| crystal | symmetry | system | experiment | theory | remark | result |
|---|---|---|---|---|---|---|
| orthorhombic Cl4Li2Mg | Cmmm, orthorhombic | lattice parameters set to Li2MgBr4 values | - | DFT (LDA) | doubtful | hole mass (harmonic mean over directions) 1.931 m_e |
| rhombohedral BiGe3ScTe6 | R3m, rhombohedral | - | - | r2SCAN+rVV10 | doubtful: the average over energy may be far from the value at the Fermi level itself, and can even change the other way | density of states within about 0.4 eV of the Fermi level 0.345 states/eV per atom |
| tetragonal BOSbV | P4/nmm, tetragonal | lattice parameters set to VBAsO values | - | DFT (r2SCAN) | - | density of states within about 0.2 eV of the Fermi level 0.476 states/eV per atom; spin polarisation near the Fermi level 42.62 %; largest spin moment on one atom 2.227 μB |
| AuPAs | P213 | - | - | PET-OMAD-S (machine-learned potential) | - | formation energy -0.03 eV/atom |
| anti-Ruddlesden–Popper As2Ca4O | - | (100) biaxial strain, ε = -1.5% | - | DFT (PBEsol) | - | volume 21.7 Å³/atom |
| CdSiCl6 | R-3 | - | - | PET-MAD-S 1.6 (machine-learned potential) | - | lowest optical phonon at the zone centre (negative if imaginary) 69.10 cm⁻¹ |
| monoclinic GaN4Y3 | C2/m, monoclinic | - | - | DFT (r2SCAN) | - | mean distance from the Y site to its 6 nearest neighbours 2.402 Å |
| Sc2AgMg | Cmcm | - | - | LDA (VWN) | - | density of states within about 0.2 eV of the Fermi level 0.995 states/eV per atom |
| orthorhombic Ge2Mo2NbSi4 | Fmm2, orthorhombic | - | - | hybrid DFT (HSE06) | - | calculated band gap 0.00 eV |
| orthorhombic AsCd2Cs4Mg2Sb3 | Fmm2, orthorhombic | - | - | DFT (r2SCAN) | - | longest distance from Sb to its first shell of neighbours 2.990 Å |
| rhombohedral AgPSeTe | R3m, rhombohedral | - | - | RPA@r2SCAN | - | formation energy 0.17 eV/atom |
| rhombohedral LiSe2Tm | R-3m, rhombohedral | - | - | DFT (PBEsol) | - | formation energy -1.54 eV/atom |
| rock-salt InSe | Fm-3m | - | - | hybrid DFT (HSE06) | - | density of states within about 0.2 eV of the Fermi level 0.459 states/eV per atom; mean Fermi velocity 8.800 10⁵ m/s |
| CaSc2Ni | P4/mmm | - | - | BEEF-vdW | - | density of states within about 0.2 eV of the Fermi level 1.190 states/eV per atom; mean Fermi velocity 2.800 10⁵ m/s |
| orthorhombic AgOSb | Pnma, orthorhombic | - | - | DFT (PBEsol) | - | density of states within about 0.4 eV of the Fermi level 0.186 states/eV per atom; shear modulus (Hill average) 6.02 GPa; Young's modulus (Hill average) 17.40 GPa; Poisson's ratio (Hill average) 0.445; longitudinal speed of sound in a polycrystal 3.019 km/s; transverse speed of sound in a polycrystal 0.952 km/s |
| EuPd5 | P6/mmm | +0.5% biaxial strain in the (0001) plane | - | DFT (PBEsol) | - | lattice constant a 5.313 Å; lattice constant c 4.362 Å; density 10.65 g/cm³; mean distance to the nearest neighbour 2.728 Å; shortest distance from Pd to its first shell of neighbours 2.656 Å; longest distance from Pd to its first shell of neighbours 2.666 Å |
| orthorhombic Mg3MnO4 | Pmmm, orthorhombic | (010) biaxial strain, ε = -1.6% | - | rigid-ion Morse (force field) | - | energy relative to the unstrained cell 5.225 meV/atom; mean in-plane stress, positive in tension -5.509 GPa |
| Ga4B3P7 | R3 | on the lattice of Ga4B3As7 | - | DFT (PBEsol) | - | calculated band gap 1.33 eV |
| monoclinic AlGa3Sn4Te4 | Pm, monoclinic | - | - | r2SCAN+rVV10 | - | volume 32.2 Å³/atom |
| tetragonal CoPd3 | P4/nmm, tetragonal | lattice parameters set to CoNi3 values | unstrained CoPd3 (phase not stated): saturation moment per atom 0.85 μB (extrapolated to 0 K and infinite field, magnetic induction) | optB88-vdW | - | magnetic moment 0.41 μB/atom |
| trigonal Mo3Ta4W2 | P-3m1, trigonal | - | - | EAM (force field) | - | bulk modulus 232 GPa |
| CuHg2AlSe4 | Cm | +2% uniaxial strain along [001] | - | DFT (PBEsol) | - | calculated band gap 0.00 eV |
| orthorhombic Cu3V | Pmmn, orthorhombic | - | - | DFT (PBEsol) | - | formation energy 0.14 eV/atom |
| Gd2CN2O2 | P-3m1 | - | - | vdW-DF2 | - | calculated band gap 2.69 eV |
| cubic AgCr4S8Zn | F-43m, cubic | - | - | PET-OMat-S (machine-learned potential) | without LO-TO splitting | highest zone-center phonon 379 cm-1 |
| hexagonal Pd6TiY2 | P6/mmm, hexagonal | lattice parameters set to Y2TiCu6 values | - | hybrid DFT (HSE06) | - | density of states within about 0.2 eV of the Fermi level 0.430 states/eV per atom; spin polarisation near the Fermi level 3.31 %; largest spin moment on one atom 0.724 μB |
| cubic CMg2 | Fm-3m, cubic | - | - | PBEsol+D3(BJ) | - | volume 12.8 Å³/atom |
| HfCo2Ga | Pm-3m | - | - | DFT (r2SCAN) | doubtful: it includes the strain energy of another functional's geometry | energy relative to the Fm-3m order 107.3 meV/atom |
| NaLiGeTeO6 | R3 | -1% biaxial strain in the (0001) plane | - | G0W0+BSE | - | binding energy of the lowest direct exciton 1.224 eV; energy of the lowest bright exciton 5.421 eV; refractive index at 589 nm with excitons 1.786 |
| CsAgS3 | C2/c | -1% biaxial strain in the (001) plane | - | evGW0@r2SCAN | - | calculated smallest direct gap 3.452 eV |
| tetragonal La2P3Pd4 | I-4m2, tetragonal | - | - | DFT (r2SCAN) | - | elastic constant C33 217.2 GPa; elastic constant C44 43.63 GPa; Poisson's ratio (Hill average) 0.325; longitudinal speed of sound in a polycrystal 5.009 km/s; transverse speed of sound in a polycrystal 2.549 km/s; elastic Debye temperature 319.2 K |
| Au7AgCuSn3 | Imm2 | - | - | BLYP | - | density of states within about 0.4 eV of the Fermi level 0.304 states/eV per atom |